DFT results

crystal	space group	system	theory	remark	result
Cr5Rh	P4/mmm	Co substituting for Cr (13-fold site), 1 in 20	DFT-r2SCAN	doubtful	unit-cell edge length a 2.966 Å; lattice parameter c 8.970 Å; avg. dopant–NN distance (13 neighbors) 2.723 Å; change in average atomic volume -0.571 %
ordered BeGeP0.5As1.5	C2	B substituting for Ge, 1-in-8 replacement	DFT-r2SCAN	-	unit-cell edge length a 11.87 Å; unit cell dimension b 5.283 Å; lattice parameter c 5.280 Å; avg. dopant–NN distance (4 neighbors) 2.118 Å; change in average atomic volume -3.226 %
Ti2SiAsTe2	-	sheet	DFT-r2SCAN	-	unit-cell edge length a 3.601 Å; vertical height h between the lowest and highest atoms 6.584 Å
Ag4Al3	Cm	-	DFT-r2SCAN	-	unit-cell edge length a 5.045 Å; unit cell dimension b 2.929 Å; lattice parameter c 15.82 Å; ρ 7.319 g/cc; ⟨dNN⟩ 2.776 Å; average nearest-neighbor distance around Al (CN = 12) 2.846 Å
TiCu2Al4	R3m	-	DFT-r2SCAN	-	unit-cell edge length a 2.815 Å; lattice parameter c 45.23 Å
NiAg2Cu5	Pmmm	-	DFT-r2SCAN	-	unit-cell edge length a 2.681 Å; unit cell dimension b 5.306 Å; lattice parameter c 7.214 Å
full-Heusler MnCo2Al	-	Cd substituting for Al, 1-in-8 replacement	DFT-r2SCAN	-	unit-cell edge length a 5.710 Å; avg. dopant–NN distance (8 neighbors) 2.527 Å; change in average atomic volume 2.618 %
L12 Au3Cu	-	Sc substituting for Au, 1-in-24 replacement	DFT-r2SCAN	-	unit-cell edge length a 4.019 Å; avg. dopant–NN distance (12 neighbors) 2.835 Å; change in average atomic volume 0.493 %
Sr2HfSnO6	I4/m	-	DFT-r2SCAN	-	unit-cell edge length a 5.717 Å; lattice parameter c 8.230 Å; ρ 7.018 g/cc; ⟨dNN⟩ 2.171 Å; smallest interatomic separation 2.057 Å
Ta3V8Au	P3m1	-	DFT-r2SCAN	-	unit-cell edge length a 5.025 Å; lattice parameter c 8.108 Å
LaNiRuGe2	I-4m2	-	DFT-r2SCAN	-	unit-cell edge length a 4.098 Å; lattice parameter c 10.78 Å
β-Sr2SiO4	P21/c	Ni substituting for Si, 1 in 4	DFT-HSE06	-	unit-cell edge length a 5.721 Å; unit cell dimension b 7.109 Å; lattice parameter c 11.04 Å; avg. dopant–NN distance (4 neighbors) 1.779 Å; change in average atomic volume 1.428 %
Ti6C5	-	film, in (110) orientation,, slab thickness of about 9 Å	DFT-PBEsol	-	unit-cell edge length a 5.261 Å; unit cell dimension b 5.271 Å; ⟨dNN⟩ 2.020 Å; vertical height h between the lowest and highest atoms 7.734 Å
V3Ga2C	P4132	Si substituting for Ga, 1-in-8 replacement	DFT-r2SCAN	-	unit-cell edge length a 6.588 Å; avg. dopant–NN distance (12 neighbors) 2.650 Å; change in average atomic volume -0.707 %
TaNiGa	F-43m	-	DFT-r2SCAN	-	unit-cell edge length a 5.699 Å
Y4IrTe3	Cmmm	-	DFT-r2SCAN	-	unit-cell edge length a 8.851 Å; unit cell dimension b 12.30 Å; lattice parameter c 4.215 Å
delta-Cr	-	Nb at a substitutional site (14-fold site), 1-in-32 replacement	DFT-r2SCAN	-	unit-cell edge length a 4.537 Å; avg. dopant–NN distance (14 neighbors) 2.687 Å; change in average atomic volume 1.900 %
Ag2CdSiS2Se2	C2	Te substituting for Se, 1-in-8 replacement	DFT-r2SCAN	-	unit-cell edge length a 13.08 Å; unit cell dimension b 5.705 Å; lattice parameter c 5.714 Å; average distance from the dopant site to its nearest neighbor 2.510 Å; change in average atomic volume 1.260 %
Zn	R-3m	Cd at a substitutional site (site 1 of 2), dopant: Cd, 16.7%	DFT-r2SCAN	-	unit-cell edge length a 2.891 Å; lattice parameter c 19.41 Å; avg. dopant–NN distance (12 neighbors) 2.901 Å; change in average atomic volume 9.908 %
cubic Laves phase NbCr2	-	Fe substituting for Cr, 1-in-16 replacement	DFT-r2SCAN	-	unit-cell edge length a 6.900 Å; avg. dopant–NN distance (6 neighbors) 2.442 Å; change in average atomic volume -0.604 %
RbGaCr2O8	C2/m	Ca substituting for Rb, 1-in-4 replacement	DFT-r2SCAN	-	unit-cell edge length a 8.623 Å; unit cell dimension b 5.459 Å; lattice parameter c 7.574 Å; avg. dopant–NN distance (10 neighbors) 2.875 Å; change in average atomic volume -4.670 %
HgPtCl6	C2/m	-	HSE06+D3	-	unit-cell edge length a 6.441 Å; unit cell dimension b 10.66 Å; lattice parameter c 6.360 Å; ρ 4.920 g/cc; ⟨dNN⟩ 2.349 Å; conventional unit cell angle β 109.9 °
TaWMo14	P4/mmm	Nb substituting for Mo (site 3 of 5), 1-in-28 replacement	DFT-r2SCAN	-	unit-cell edge length a 6.328 Å; lattice parameter c 6.328 Å; avg. dopant–NN distance (8 neighbors) 2.755 Å; change in average atomic volume 0.382 %
RhNiAl2	P4/mmm	Ge substituting for Al (site 1 of 2), 1-in-12 replacement	DFT-r2SCAN	-	unit-cell edge length a 4.043 Å; lattice parameter c 9.296 Å; avg. dopant–NN distance (14 neighbors) 2.715 Å; change in average atomic volume 0.321 %